Simulation summary

Task: estimate the r2SCAN on r2SCAN+rVV10 geometries result for an unsupported 6-cation-layer Hf0.5Zr0.5O2 (100) slab cleaved from the antipolar Pbca phase (indices for lattice parameters 10.0, 5.2 and 5.1 Å, cation planes alternately Hf and Zr, ε_biaxial = +1.5%, pristine surfaces) (remark: not checked against measurements; it may have no barrier to the lower form; only metastable).
Answer: surface energy (mean of both faces, relative to the equally strained crystal) 1.89 J/m², energy relative to the bulk monoclinic (P21/c) phase without strain 592.6 meV per cation and magnitude of the difference between its faces' vacuum levels 0.00 eV

Task: estimate the r2SCAN+rVV10 result for a freestanding 6-cation-layer (001) slab cleaved from bulk C2/m β-Ga2O3 (2 O→NH substitutions per face per 37 Å² cell, 2×1, hkl relative to a 12.2 Å × 3.0 Å × 5.8 Å cell) (remark: not checked against measurements).
Answer: surface energy (mean of both faces, relative to the crystal and free NH3 and H2O at 0 K) 1.91 J/m², energy relative to the bulk β (C2/m) phase and free NH3 and H2O at 0 K 369.2 meV per cation and energy change from the bare film (per O replaced by NH, taking up NH3 and giving off H2O, negative if favorable) 0.041 eV

Task: estimate the r2SCAN on r2SCAN+rVV10 geometries result for a free-standing 8-cation-layer (0001) slab of hexagonal P-3m1 La2O3 (clean slab, indexed to a 3.9 × 3.9 × 6.1 Å bulk cell) (remark: not checked against measurements).
Answer: surface energy (mean of both faces) 0.79 J/m², energy relative to the bulk hexagonal (P-3m1) phase 164.6 meV per cation and magnitude of the difference between its faces' vacuum levels 0.00 eV

Task: estimate the r2SCAN+rVV10 on rescaled PBEsol geometries result for the (20-23) surface of Co (space group P63/mmc) (unreconstructed, terrace ending in a close pair of planes, vicinal to (10-11), second lowest-energy edge termination in PBEsol, whose least coordinated atom is Co with 7 neighbours) (remark: not checked against measurements; a single point with large forces left, so relaxing it would change the energy).
Answer: surface energy 2.97 J/m²
Experiment gives Co (Fm-3m) a mean surface energy of 2.282 J/m² (high temperature, near melting point).

Q: What does r2SCAN+rVV10 give for a free-standing rock-salt (Fm-3m) AlN(110) slab with 10 cation layers (2 by 2 cell, each surface having taken up 5 H2O for every 46 Å²) (remark: this method missed its lab check)?
A: The surface energy (mean of both faces, relative to the crystal and free H2O at 0 K) is -2.73 J/m² and the energy change from the bare film (per H2O taken up, negative if favorable) is -3.753 eV.

Q: What does one-shot HSE06 on r2SCAN+rVV10 orbitals and geometries give for an m-HfO2 (101) slab in vacuum (P21/c, 8 cation layers) (adsorbate density 3 H2O/41 Å² on each face) (remark: the same calculation in r2SCAN+rVV10 missed its lab check)?
A: The surface energy (mean of both faces, relative to the crystal and free H2O at 0 K) is 0.04 J/m² and the energy change from the bare film (per H2O taken up, negative if favorable) is -1.413 eV.

Q: What does one-shot HSE06 on r2SCAN+rVV10 orbitals and geometries give for a substrate-free film with 6 layers of cations cut parallel to (001) from a theta-phase Al2O3 crystal (C2/m) (indexing cell 11.8 × 2.9 × 5.6 Å, biaxial strain: -2%, adsorbates: none) (remark: not checked against measurements)?
A: The surface energy (mean of both faces, relative to the equally strained crystal) is 1.93 J/m² and the energy relative to the bulk α (corundum, R-3c) phase without strain is 404.7 meV per cation.

Task: estimate the r2SCAN on r2SCAN+rVV10 geometries result for a free-standing (211) film of 5 cation layers cut from antipolar orthorhombic (Pbca) ZrO2 (indexed on a 10.1 × 5.3 × 5.1 Å cell, with 4 × (O replaced by NH) on each face per 91 Å² cell) (remark: not checked against measurements).
Answer: surface energy (mean of both faces, relative to the crystal and free NH3 and H2O at 0 K) 2.02 J/m², energy relative to the bulk monoclinic (P21/c) phase and free NH3 and H2O at 0 K 614.3 meV per cation, energy of the crystal that it was cut from relative to the bulk monoclinic (P21/c) phase 39.8 meV per cation and energy change from the bare film (per O replaced by NH, taking up NH3 and giving off H2O, negative if favorable) 1.105 eV